First-principles data

crystal  symmetry  case  functional  remark  peak traction (in rigid separation) [GPa]  opening at the peak traction [Å]
cubic aluminium phosphide (AlP)  F-43m  cleavage fracture on (100) planes, cleavage between adjacent Al and P planes spaced 1.37 Å apart  r2SCAN  not checked against measurements  35.0  0.76